Relaxed structures from a DFT study of Bi on Ge's site next to P on Ge's site in Ge (Fd-3m)

They can include metastable forms and reference structures, such as a clean host or a free molecule. Learned potentials proposed many of the starting structures, and made any amorphous part.

A periodic cell (BiGe254P, charge +2), relaxed in HSE06:
256
Lattice="-11.372 11.372 11.372 11.372 -11.372 11.372 11.372 11.372 -11.372" pbc="T T T"
Ge 14.219 8.522 -8.524
Ge 11.394 11.337 -8.494
Ge 8.478 14.233 -8.47
Ge 7.101 7.1 -7.102
Ge 9.937 9.93 -7.087
Ge 7.072 12.781 -7.073
Ge 8.531 5.685 -5.686
Ge 5.684 8.529 -5.685
Ge 11.375 8.518 -5.675
Ge 8.524 11.369 -5.675
Ge 5.667 14.218 -5.667
Ge 12.789 4.265 -4.265
Ge 4.263 7.105 -4.262
Ge 9.948 7.102 -4.259
Ge 15.623 7.116 -4.273
Ge 7.101 9.945 -4.257
Ge 12.789 9.951 -4.261
Ge 4.251 12.79 -4.253
Ge 9.945 12.79 -4.254
Ge 7.105 15.634 -4.259
Ge 4.269 18.472 -4.27
Ge 14.207 2.842 -2.844
Ge 5.696 5.691 -2.848
Ge 11.371 5.683 -2.84
Ge 17.034 5.692 -2.849
Ge 8.531 8.529 -2.842
Ge 14.21 8.53 -2.841
Ge 5.678 11.368 -2.842
Ge 2.837 14.217 -2.838
Ge 8.525 14.214 -2.838
Ge 2.845 19.89 -2.847
Ge 12.789 1.423 -1.418
Ge 18.471 1.435 -1.401
Ge 4.289 4.263 -1.42
Ge 9.951 4.263 -1.419
Ge 15.622 4.268 -1.425
Ge 1.407 7.115 -1.401
Ge 7.113 7.11 -1.419
Ge 12.788 7.108 -1.422
Ge 4.255 9.945 -1.417
Ge 9.95 9.95 -1.42
Ge 1.419 12.797 -1.418
Ge 7.102 12.79 -1.42
Ge 4.264 15.635 -1.421
Ge 1.425 18.469 -1.426
Ge 8.533 -0.001 0.001
Bi 0.009 2.833 0.011
Ge 5.706 2.843 0
Ge 11.37 2.841 0.002
Ge 17.029 2.841 0.002
Ge 2.901 5.736 -0.018
Ge 8.533 5.69 0.001
Ge 14.207 5.687 0.001
Ge 5.704 8.548 -0.003
Ge 11.37 8.529 0
Ge 0.001 8.557 0.002
Ge 2.844 11.378 0
Ge 8.533 11.377 -0.002
Ge 0.001 14.217 0.002
Ge 5.685 14.215 -0.001
Ge 2.844 17.053 0.001
Ge -0.001 19.88 0
Ge 12.789 -1.424 1.423
Ge 4.284 1.425 1.418
Ge 9.951 1.419 1.424
Ge 15.621 1.414 1.429
Ge 18.472 4.244 1.408
Ge 7.117 4.269 1.425
Ge 12.789 4.262 1.42
Ge -1.402 7.115 1.408
Ge 4.298 7.142 1.435
Ge 9.951 7.112 1.425
Ge 15.632 7.106 1.417
Ge 1.428 9.965 1.429
Ge 7.118 9.963 1.425
Ge -1.419 12.797 1.42
Ge 4.266 12.797 1.423
Ge 1.423 15.636 1.424
Ge -1.427 18.469 1.425
Ge 4.263 18.477 1.418
Ge 1.417 21.302 1.418
Ge 21.152 1.281 1.562
Ge 1.561 4.434 1.562
Ge 14.211 -2.844 2.842
Ge 5.692 -0.005 2.848
Ge 11.372 -0.002 2.845
Ge 17.045 -0.005 2.848
Ge 8.533 2.843 2.844
Ge 14.208 2.844 2.845
Ge 5.697 5.69 2.846
Ge 11.369 5.682 2.838
Ge 2.847 8.541 2.848
Ge 8.53 8.537 2.847
Ge 14.213 8.528 2.84
Ge -0.001 11.378 2.845
Ge 5.687 11.375 2.842
Ge 11.371 11.37 2.837
Ge -2.839 14.217 2.838
Ge 2.844 14.214 2.845
Ge 8.527 14.214 2.835
Ge 0 17.053 2.844
Ge 5.684 17.056 2.839
Ge -2.848 19.89 2.846
Ge 2.878 2.82 2.878
Ge -0.019 5.736 2.902
Ge 4.262 -1.42 4.263
Ge 9.946 -1.422 4.265
Ge 15.627 -1.427 4.27
Ge 1.417 1.425 4.285
Ge 7.11 1.425 4.264
Ge 12.789 1.42 4.267
Ge -1.421 4.263 4.289
Ge 4.284 4.278 4.285
Ge 9.952 4.265 4.265
Ge 15.641 4.26 4.256
Ge -4.263 7.106 4.264
Ge 1.434 7.142 4.299
Ge 7.114 7.113 4.27
Ge 12.796 7.097 4.252
Ge -1.418 9.946 4.256
Ge 4.269 9.959 4.27
Ge 9.954 9.959 4.27
Ge -4.254 12.791 4.252
Ge 1.422 12.797 4.267
Ge 7.108 12.799 4.261
Ge -1.422 15.635 4.265
Ge 4.264 15.64 4.265
Ge 1.417 18.477 4.264
Ge 14.205 -5.678 5.692
Ge 5.683 -2.841 5.684
Ge 11.377 -2.841 5.684
Ge 2.847 -0.005 5.693
Ge 8.531 0.004 5.685
Ge 14.211 0.001 5.687
Ge -0.001 2.843 5.707
Ge 5.696 2.84 5.697
Ge 11.371 2.844 5.686
Ge -2.849 5.691 5.697
Ge 2.845 5.69 5.697
Ge 8.529 5.684 5.686
Ge 14.218 5.685 5.679
Ge -5.686 8.529 5.685
Ge -0.004 8.548 5.705
Ge 5.686 8.53 5.687
Ge 11.368 8.51 5.667
Ge -2.842 11.368 5.679
Ge 2.842 11.375 5.687
Ge 8.52 11.381 5.692
Ge -5.668 14.218 5.667
Ge -0.002 14.215 5.686
Ge 5.683 14.209 5.684
Ge 2.838 17.056 5.685
Ge 7.089 -7.074 7.09
Ge 9.916 -4.247 7.09
Ge 7.098 -1.409 7.099
Ge 12.788 -1.418 7.109
Ge 4.263 1.425 7.111
Ge 9.949 1.426 7.107
Ge 1.424 4.269 7.118
Ge 7.112 4.267 7.113
Ge 12.797 4.263 7.103
Ge -1.42 7.11 7.113
Ge 4.269 7.113 7.115
Ge 9.952 7.102 7.105
Ge -4.258 9.945 7.102
Ge 12.806 9.917 7.073
Ge 1.424 9.963 7.119
Ge 7.109 9.951 7.11
Ge -7.074 12.781 7.073
Ge -1.421 12.79 7.103
Ge 4.26 12.799 7.109
Ge -4.259 15.634 7.105
Ge 11.354 -5.666 8.509
Ge 8.522 -2.82 8.524
Ge 14.205 -2.849 8.521
Ge 0 -0.001 8.534
Ge 5.684 0.004 8.531
Ge 11.372 0.008 8.528
Ge 2.844 2.843 8.534
Ge 8.531 2.844 8.532
Ge -5.687 5.685 8.532
Ge 0 5.69 8.534
Ge 5.685 5.683 8.53
Ge 11.372 5.681 8.526
Ge -2.843 8.529 8.532
Ge 2.846 8.537 8.53
Ge 8.523 8.519 8.524
Ge 11.353 11.314 8.479
Ge -5.675 11.369 8.525
Ge -0.003 11.377 8.534
Ge 5.691 11.381 8.521
Ge -8.471 14.233 8.479
Ge -2.839 14.214 8.526
Ge 8.508 14.232 8.509
P 9.851 -7.009 9.852
Ge 7.089 -4.247 9.917
Ge 4.264 -1.422 9.947
Ge 9.947 -1.407 9.947
Ge -4.26 7.102 9.948
Ge -7.088 9.93 9.937
Ge -4.255 12.79 9.946
Ge 1.423 1.419 9.951
Ge 7.106 1.426 9.95
Ge -1.42 4.263 9.951
Ge 4.264 4.265 9.952
Ge 9.952 4.264 9.953
Ge 1.425 7.112 9.952
Ge 7.105 7.102 9.953
Ge 9.951 9.926 9.952
Ge -1.42 9.95 9.951
Ge 4.269 9.959 9.955
Ge 8.509 -5.666 11.355
Ge 5.683 -2.841 11.378
Ge 2.844 -0.002 11.373
Ge 8.527 0.008 11.373
Ge 0.001 2.841 11.37
Ge 5.685 2.844 11.372
Ge -2.841 5.683 11.371
Ge 2.837 5.681 11.37
Ge 8.525 5.681 11.373
Ge -5.676 8.519 11.375
Ge -0.001 8.529 11.371
Ge 5.667 8.51 11.369
Ge -8.495 11.337 11.395
Ge 8.478 11.314 11.354
Ge 2.836 11.37 11.372
Ge 1.422 -1.424 12.79
Ge 7.108 -1.418 12.789
Ge -1.419 1.423 12.79
Ge 4.266 1.42 12.79
Ge -4.266 4.265 12.789
Ge 1.419 4.262 12.79
Ge 7.102 4.263 12.797
Ge -1.423 7.108 12.789
Ge 4.251 7.097 12.797
Ge 7.072 9.916 12.807
Ge -4.262 9.951 12.79
Ge 5.691 -5.677 14.206
Ge 8.52 -2.849 14.206
Ge 5.686 0.001 14.212
Ge 2.844 2.844 14.209
Ge 0 5.687 14.207
Ge 5.678 5.685 14.219
Ge -2.842 8.53 14.211
Ge 4.269 -1.427 15.628
Ge 1.428 1.414 15.623
Ge -1.425 4.268 15.622
Ge 4.255 4.26 15.642
Ge -4.274 7.116 15.624
Ge 1.416 7.106 15.633
Ge 2.847 -0.005 17.046
Ge 0.001 2.841 17.03
Ge -2.849 5.692 17.035
Ge -1.402 1.436 18.473
Ge 1.407 4.244 18.473
Ge 1.561 1.282 21.154

A periodic cell (BiGe254P), relaxed in HSE06:
256
Lattice="-11.372 11.372 11.372 11.372 -11.372 11.372 11.372 11.372 -11.372" pbc="T T T"
Ge 7.182 12.781 -7.182
Ge 12.796 7.104 -7.105
Ge 9.966 9.937 -7.113
Ge 8.528 5.686 -5.685
Ge 14.216 5.683 -5.685
Ge 5.685 8.517 -5.685
Ge 11.377 8.522 -5.683
Ge 8.55 11.373 -5.712
Bi 5.471 13.999 -5.47
Ge 7.105 4.265 -4.264
Ge 12.789 4.269 -4.264
Ge 4.256 7.105 -4.257
Ge 9.936 7.117 -4.262
Ge 7.095 9.973 -4.296
P 3.557 12.087 -3.558
Ge 2.845 2.844 -2.846
Ge 8.526 2.842 -2.845
Ge 14.212 2.846 -2.843
Ge 5.687 5.686 -2.842
Ge 11.364 5.692 -2.843
Ge 17.055 5.686 -2.844
Ge 2.836 8.528 -2.836
Ge 8.508 8.549 -2.843
Ge 5.658 11.327 -2.798
Ge 2.798 14.188 -2.798
Ge 7.112 1.421 -1.417
Ge 12.795 1.423 -1.42
Ge 4.266 4.263 -1.421
Ge 9.947 4.262 -1.424
Ge 15.634 4.267 -1.423
Ge 1.42 7.1 -1.42
Ge 7.104 7.106 -1.416
Ge 12.79 7.112 -1.425
Ge 4.268 9.896 -1.367
Ge 9.946 9.956 -1.427
Ge 1.366 12.798 -1.367
Ge 7.095 12.825 -1.444
Ge 4.296 15.625 -1.444
Ge 1.426 18.475 -1.427
Ge 8.535 0 0.008
Ge 14.218 0.003 0.001
Ge 0.011 2.841 -0.011
Ge 5.687 2.842 0.001
Ge 11.365 2.84 -0.005
Ge 17.059 2.844 -0.006
Ge 2.844 5.68 0.003
Ge 8.531 5.684 -0.003
Ge 14.212 5.691 -0.005
Ge 0.001 8.53 -0.001
Ge 5.685 8.484 0.045
Ge 11.366 8.532 -0.003
Ge 2.835 11.365 0.001
Ge 8.508 11.372 -0.02
Ge -0.046 14.214 0.046
Ge 5.685 14.214 0.012
Ge 2.843 17.037 -0.02
Ge 0.002 19.896 -0.003
Ge 7.105 -1.419 1.425
Ge 12.798 -1.416 1.426
Ge -1.404 1.419 1.404
Ge 4.265 1.42 1.421
Ge 9.96 1.419 1.435
Ge 15.641 1.426 1.421
Ge 1.424 4.261 1.42
Ge 7.108 4.263 1.421
Ge 12.78 4.27 1.406
Ge -1.419 7.11 1.419
Ge 9.947 7.109 1.42
Ge 1.42 9.949 1.429
Ge 7.104 9.945 1.423
Ge 4.256 12.786 1.424
Ge 9.936 12.791 1.412
Ge 1.416 15.633 1.422
Ge -1.42 18.476 1.42
Ge 4.261 18.466 1.412
Ge 4.261 7.077 1.452
Ge -1.452 12.79 1.452
Ge 8.527 -2.84 2.841
Ge 0.005 -0.003 2.838
Ge 5.685 0.002 2.846
Ge 17.084 0.001 2.822
Ge 2.844 2.841 2.844
Ge 8.529 2.842 2.844
Ge -2.807 2.864 2.807
Ge 14.216 2.869 2.822
Ge 0.01 5.692 2.837
Ge 11.368 5.689 2.841
Ge -2.837 8.539 2.837
Ge 2.844 8.526 2.849
Ge 8.531 8.532 2.845
Ge -0.003 11.373 2.849
Ge 5.687 11.371 2.843
Ge 11.364 11.372 2.837
Ge 2.841 14.216 2.843
Ge 0.003 17.06 2.845
Ge -2.841 19.898 2.841
Ge 2.842 19.893 2.837
Ge 14.215 -2.823 2.864
Ge 11.392 0 2.864
Ge 5.688 5.667 2.862
Ge -2.862 14.217 2.862
Ge 15.623 4.339 4.19
Ge 7.106 -4.264 4.264
Ge 12.788 -4.266 4.268
Ge 4.264 -1.426 4.26
Ge 9.949 -1.427 4.268
Ge 15.668 -1.399 4.276
Ge 1.423 1.419 4.262
Ge 7.107 1.421 4.267
Ge 12.816 1.453 4.276
Ge -1.404 4.271 4.258
Ge 4.264 4.253 4.276
Ge 9.947 4.267 4.262
Ge -4.258 7.125 4.258
Ge 1.424 7.11 4.268
Ge 7.108 7.108 4.266
Ge 12.78 7.123 4.259
Ge -1.42 9.954 4.268
Ge 4.266 9.95 4.266
Ge 9.947 9.953 4.267
Ge -4.277 12.793 4.276
Ge 1.421 12.795 4.266
Ge 7.105 12.793 4.264
Ge -1.422 15.637 4.265
Ge 4.264 15.634 4.264
Ge -4.263 18.477 4.262
Ge 14.213 -5.686 5.685
Ge 11.326 -2.889 5.687
Ge 5.685 -2.844 5.685
Ge 2.843 -0.003 5.684
Ge 8.529 -0.001 5.685
Ge 14.17 -0.045 5.713
Ge 0.006 2.844 5.685
Ge 5.686 2.836 5.693
Ge 11.36 2.842 5.687
Ge -2.807 5.722 5.665
Ge 2.844 5.685 5.689
Ge 8.529 5.685 5.687
Ge 14.216 5.707 5.66
Ge -5.685 8.535 5.685
Ge 0.011 8.54 5.688
Ge 5.687 8.528 5.687
Ge 11.365 8.534 5.689
Ge -2.844 11.374 5.688
Ge 2.845 11.375 5.685
Ge 8.526 11.374 5.687
Ge -5.693 14.216 5.693
Ge -0.001 14.216 5.687
Ge 5.679 14.208 5.685
Ge 4.263 -4.264 7.107
Ge 9.92 -4.295 7.111
Ge 12.738 -1.476 7.103
Ge 1.42 -1.42 7.106
Ge 7.106 -1.422 7.106
Ge -1.422 1.426 7.103
Ge 4.263 1.42 7.109
Ge 9.948 1.414 7.115
Ge -4.19 4.34 7.12
Ge 1.423 4.267 7.11
Ge 7.107 4.262 7.108
Ge 12.816 4.253 7.076
Ge -7.103 7.108 7.103
Ge -1.404 7.126 7.11
Ge 4.265 7.108 7.109
Ge 9.96 7.094 7.11
Ge 7.112 9.946 7.108
Ge -4.263 9.953 7.11
Ge 1.428 9.957 7.108
Ge -7.11 12.792 7.109
Ge -1.421 12.794 7.109
Ge 4.262 12.792 7.109
Ge 7.095 15.625 7.108
Ge 11.369 -5.692 8.528
Ge 2.842 -2.84 8.527
Ge 8.523 -2.846 8.528
Ge -0.002 0.004 8.526
Ge 5.687 0.002 8.527
Ge 11.37 -0.007 8.536
Ge 2.843 2.845 8.532
Ge 8.529 2.844 8.53
Ge -2.822 2.869 8.528
Ge -5.66 5.708 8.528
Ge 0.005 5.691 8.532
Ge 5.685 5.684 8.528
Ge 11.392 5.665 8.529
Ge -8.526 8.528 8.526
Ge -2.838 8.534 8.532
Ge 2.845 8.532 8.53
Ge 8.535 8.521 8.529
Ge -5.684 11.372 8.532
Ge 0.003 11.374 8.53
Ge 5.688 11.369 8.529
Ge 8.528 14.213 8.528
Ge 9.952 -7.111 9.947
Ge 7.103 -4.262 9.947
Ge 4.263 -1.415 9.944
Ge 1.42 1.423 9.949
Ge 7.105 7.104 9.948
Ge -7.106 9.949 9.949
Ge 9.955 9.947 9.947
Ge -9.944 12.793 9.944
Ge 7.109 12.791 9.949
Ge 9.942 -1.423 9.952
Ge 7.106 1.423 9.951
Ge -1.406 4.27 9.964
Ge 4.264 4.269 9.955
Ge 9.949 4.261 9.956
Ge -4.259 7.123 9.964
Ge 1.425 7.112 9.954
Ge -1.417 9.954 9.954
Ge 4.266 9.952 9.952
Ge 8.535 -5.68 11.362
Ge 5.684 -2.832 11.361
Ge 2.842 0.002 11.369
Ge 8.523 0.001 11.375
Ge 0.005 2.84 11.379
Ge 5.685 2.844 11.373
Ge -2.841 5.689 11.375
Ge 2.842 5.692 11.38
Ge 8.527 5.688 11.369
Ge -5.689 8.534 11.379
Ge 0.002 8.532 11.377
Ge 5.683 8.522 11.367
Ge -8.527 11.371 11.369
Ge 8.534 11.369 11.367
Ge 7.114 -7.101 12.776
Ge 4.262 -4.247 12.776
Ge 1.417 -1.418 12.789
Ge 7.103 -1.418 12.791
Ge 4.263 1.422 12.793
Ge -4.263 4.267 12.796
Ge 1.424 4.262 12.797
Ge 7.106 4.265 12.793
Ge -1.42 7.109 12.797
Ge 4.261 7.117 12.807
Ge -9.947 9.947 12.789
Ge 7.113 9.937 12.778
Ge 5.707 -5.65 14.179
Ge 2.84 -2.838 14.21
Ge 5.683 0.002 14.215
Ge -2.844 2.842 14.215
Ge 2.844 2.843 14.218
Ge -5.687 5.686 14.215
Ge 0.003 5.684 14.213
Ge 5.685 5.686 14.215
Ge 4.262 -1.419 15.634
Ge 1.417 1.421 15.632
Ge -1.422 4.263 15.636
Ge 4.264 4.265 15.639
Ge 2.84 0 17.055
Ge -0.001 2.842 17.057
Ge -2.862 5.667 17.056
Ge 1.423 -1.423 18.478
Ge -1.421 1.42 18.479
Ge 1.421 4.263 18.478
Ge 0.003 -0.001 19.899

A periodic cell (BiGe254P, charge +2), relaxed in r2SCAN:
256
Lattice="-11.352 11.352 11.352 11.352 -11.352 11.352 11.352 11.352 -11.352" pbc="T T T"
Ge 14.194 8.507 -8.509
Ge 11.373 11.316 -8.477
Ge 8.462 14.207 -8.454
Ge 7.088 7.088 -7.09
Ge 9.919 9.912 -7.073
Ge 7.058 12.758 -7.059
Ge 8.516 5.675 -5.676
Ge 5.674 8.514 -5.676
Ge 11.355 8.503 -5.665
Ge 8.509 11.349 -5.664
Ge 5.655 14.194 -5.656
Ge 12.766 4.258 -4.258
Ge 4.256 7.093 -4.255
Ge 9.93 7.089 -4.251
Ge 15.595 7.104 -4.266
Ge 12.767 9.934 -4.254
Ge 7.092 15.607 -4.251
Ge 4.261 18.44 -4.263
Ge 7.088 9.928 -4.25
Ge 9.927 12.768 -4.247
Ge 14.181 2.838 -2.839
Ge 5.685 5.682 -2.843
Ge 11.351 5.673 -2.835
Ge 17.004 5.682 -2.844
Ge 8.516 8.514 -2.837
Ge 14.185 8.516 -2.836
Ge 5.667 11.348 -2.837
Ge 2.832 14.193 -2.833
Ge 8.509 14.189 -2.833
Ge 12.766 1.421 -1.416
Ge 18.438 1.432 -1.399
Ge 4.281 4.256 -1.417
Ge 9.933 4.255 -1.417
Ge 15.594 4.26 -1.422
Ge 1.405 7.103 -1.399
Ge 7.1 7.098 -1.417
Ge 12.766 7.096 -1.42
Ge 4.248 9.929 -1.415
Ge 9.932 9.933 -1.417
Ge 1.416 12.775 -1.416
Ge 7.089 12.768 -1.417
Ge 4.256 15.608 -1.419
Ge 1.422 18.437 -1.424
Ge 8.517 -0.001 0
Ge 14.183 -0.002 0
Bi 0.013 2.825 0.014
Ge 5.696 2.838 0
Ge 11.349 2.837 0.002
Ge 16.999 2.836 0.002
Ge 2.897 5.728 -0.017
Ge 8.518 5.68 0.001
Ge 14.181 5.678 0.001
Ge 0.001 8.542 0.002
Ge 5.695 8.534 -0.003
Ge 11.35 8.515 0
Ge 2.839 11.359 0
Ge 8.518 11.358 -0.002
Ge 0.001 14.192 0.002
Ge 5.675 14.19 -0.001
Ge 2.838 17.024 0
Ge -0.001 19.846 0
Ge 12.766 -1.421 1.42
Ge 4.277 1.423 1.416
Ge 9.933 1.417 1.421
Ge 15.594 1.412 1.427
Ge 18.438 4.237 1.406
Ge 7.104 4.262 1.423
Ge 12.766 4.254 1.417
Ge -1.4 7.103 1.406
Ge 4.292 7.132 1.432
Ge 9.934 7.1 1.423
Ge 15.604 7.094 1.414
Ge 1.426 9.948 1.427
Ge 7.106 9.946 1.422
Ge -1.417 12.775 1.417
Ge 4.258 12.775 1.42
Ge 1.42 15.609 1.421
Ge -1.425 18.437 1.423
Ge 4.255 18.444 1.416
Ge 1.415 21.265 1.416
Ge 21.111 1.275 1.564
Ge 1.563 4.43 1.564
Ge 14.186 -2.839 2.837
Ge 5.682 -0.004 2.843
Ge 11.352 -0.001 2.84
Ge 17.014 -0.005 2.843
Ge 8.517 2.838 2.839
Ge 14.183 2.839 2.84
Ge 5.687 5.681 2.841
Ge 11.349 5.671 2.833
Ge 2.842 8.527 2.843
Ge 8.514 8.522 2.842
Ge 14.188 8.513 2.835
Ge -0.001 11.359 2.84
Ge 5.676 11.355 2.837
Ge 11.351 11.35 2.832
Ge -2.834 14.193 2.833
Ge 2.839 14.19 2.84
Ge 8.512 14.19 2.83
Ge 0 17.024 2.839
Ge 5.674 17.026 2.834
Ge 2.874 2.816 2.875
Ge -0.018 5.728 2.898
Ge 15.613 4.253 4.249
Ge 12.773 7.084 4.244
Ge -1.416 9.929 4.249
Ge 4.254 -1.417 4.255
Ge 9.928 -1.418 4.257
Ge 15.599 -1.424 4.263
Ge 1.415 1.423 4.277
Ge 7.097 1.423 4.256
Ge 12.766 1.418 4.259
Ge -1.418 4.256 4.282
Ge 4.278 4.271 4.279
Ge 9.934 4.257 4.257
Ge -4.256 7.093 4.257
Ge 1.431 7.132 4.293
Ge 7.101 7.101 4.262
Ge 4.262 9.942 4.263
Ge 9.936 9.941 4.262
Ge 1.419 12.775 4.259
Ge 7.095 12.776 4.253
Ge -1.42 15.608 4.257
Ge 4.256 15.613 4.257
Ge 1.415 18.444 4.256
Ge 14.181 -5.667 5.681
Ge 5.673 -2.836 5.674
Ge 11.357 -2.834 5.673
Ge 2.842 -0.004 5.683
Ge 8.515 0.005 5.674
Ge 14.186 0.001 5.677
Ge -0.001 2.838 5.696
Ge 5.686 2.835 5.687
Ge 11.351 2.839 5.676
Ge -2.844 5.682 5.686
Ge 2.84 5.681 5.688
Ge 8.514 5.674 5.676
Ge 14.193 5.675 5.668
Ge -5.677 8.514 5.675
Ge -0.004 8.534 5.696
Ge 5.675 8.516 5.676
Ge 11.348 8.494 5.656
Ge -2.838 11.348 5.668
Ge 2.836 11.355 5.677
Ge 8.504 11.361 5.681
Ge -5.657 14.194 5.656
Ge -0.002 14.19 5.676
Ge 5.672 14.184 5.673
Ge 2.833 17.026 5.674
Ge 7.074 -7.062 7.075
Ge 9.899 -4.237 7.075
Ge 7.085 -1.406 7.086
Ge 12.765 -1.415 7.096
Ge 4.255 1.423 7.098
Ge 9.931 1.424 7.094
Ge 15.595 1.417 7.106
Ge 1.422 4.262 7.105
Ge 7.1 4.26 7.101
Ge 12.774 4.256 7.09
Ge -1.418 7.098 7.101
Ge 4.261 7.101 7.102
Ge 9.934 7.089 7.093
Ge -4.251 9.928 7.089
Ge 1.421 9.946 7.106
Ge 7.096 9.933 7.097
Ge 12.783 9.898 7.059
Ge -7.06 12.758 7.059
Ge -1.418 12.768 7.09
Ge 4.252 12.776 7.096
Ge -4.252 15.607 7.093
Ge 11.336 -5.652 8.49
Ge 8.507 -2.815 8.508
Ge 14.181 -2.843 8.505
Ge 0 -0.001 8.518
Ge 5.674 0.005 8.516
Ge 11.352 0.008 8.513
Ge 2.838 2.838 8.518
Ge 8.516 2.839 8.517
Ge -5.677 5.675 8.517
Ge 0 5.68 8.519
Ge 5.675 5.674 8.515
Ge 11.352 5.672 8.51
Ge -2.838 8.514 8.517
Ge 2.841 8.522 8.515
Ge 8.508 8.504 8.509
Ge 14.192 8.503 8.51
Ge -5.665 11.349 8.51
Ge 11.334 11.292 8.463
Ge -0.003 11.358 8.519
Ge 5.681 11.361 8.505
Ge -8.455 14.207 8.463
Ge -2.834 14.189 8.51
Ge 8.489 14.206 8.49
P 9.827 -6.989 9.827
Ge 7.074 -4.237 9.9
Ge 4.256 -1.418 9.929
Ge 9.929 -1.405 9.93
Ge 1.42 1.417 9.934
Ge 7.093 1.424 9.932
Ge -1.418 4.255 9.934
Ge 4.256 4.257 9.935
Ge 9.934 4.257 9.935
Ge -4.252 7.089 9.931
Ge 1.422 7.1 9.935
Ge 7.092 7.089 9.935
Ge -7.074 9.912 9.92
Ge -1.418 9.933 9.933
Ge 4.261 9.941 9.937
Ge 9.934 9.909 9.935
Ge -4.248 12.768 9.928
Ge 8.489 -5.652 11.337
Ge 2.832 5.671 11.35
Ge 5.655 8.494 11.349
Ge 8.462 11.292 11.335
Ge 5.672 -2.834 11.358
Ge 2.839 -0.001 11.353
Ge 8.512 0.008 11.353
Ge 0.001 2.837 11.35
Ge 5.675 2.839 11.352
Ge -2.836 5.673 11.352
Ge 8.509 5.672 11.353
Ge -5.666 8.503 11.356
Ge -0.001 8.515 11.351
Ge -8.478 11.316 11.374
Ge 1.419 -1.421 12.767
Ge 7.095 -1.415 12.766
Ge -1.417 1.421 12.767
Ge 4.258 1.418 12.767
Ge -4.259 4.258 12.767
Ge 1.416 4.254 12.767
Ge 7.089 4.256 12.775
Ge -1.421 7.096 12.767
Ge 4.243 7.084 12.774
Ge -4.255 9.934 12.768
Ge 7.058 9.898 12.784
Ge 5.681 -5.667 14.182
Ge 8.504 -2.843 14.182
Ge 5.676 0.001 14.187
Ge 2.839 2.839 14.184
Ge 0 5.678 14.182
Ge 5.667 5.675 14.194
Ge -2.837 8.516 14.186
Ge 8.509 8.503 14.193
Ge 4.262 -1.424 15.6
Ge 1.426 1.411 15.595
Ge 7.106 1.417 15.596
Ge -1.423 4.26 15.595
Ge 4.248 4.253 15.614
Ge -4.267 7.104 15.596
Ge 1.413 7.094 15.605
Ge 2.842 -0.005 17.015
Ge 0.001 2.836 17
Ge -2.845 5.682 17.005
Ge -1.4 1.432 18.439
Ge 1.405 4.237 18.439
Ge 1.563 1.275 21.112
